r2SCAN predicts that a Ge dangling bond (backed by two Ge and one O) with Sb in place of the Ge near the interface of HfO2 on Ge(001) (0.3 Å into the Ge from interface 2, the lower (001) face of Ge against HfO2) (remark: one site in one model; one charge is only metastable; includes a wider rearrangement of the stack; the same calculation in HSE06 missed its lab check) has an E_t − E_v (-1/-2), Ge of 1.01 eV. TASK gives a near-interface Ge dangling bond with three O back-bonds at GeO2/Ge(110) (2.0 angstroms inside the GeO2 (amorphous) from interface 2) (remark: one site in one model; the same calculation in HSE06 missed its lab check) an E_t − E_v (0/-1), Ge of 0.55 eV. TASK predicts that a missing oxygen atom with 2 added hydrogen atoms near the Ge(001)/Al2O3 interface (a-Al2O3 region, 0.4 Å from interface 1 (top face of Ge(001) facing Al2O3)) (remark: one site in one model; one charge is only metastable; includes a wider rearrangement of the stack; its rebonding leaves an atom further out short of a bond; the same calculation in HSE06 missed its lab check) has an E_t − E_v (+2/+1), Ge of -0.11 eV.